First-principles data

When TaMn2 [P63/mmc] is calculated with vdW-DF-cx, the spin magnetic moment μ_S on the tantalum atom is 0.01 μB and the spin magnetic moment μ_S on the manganese atom is 0.74 μB.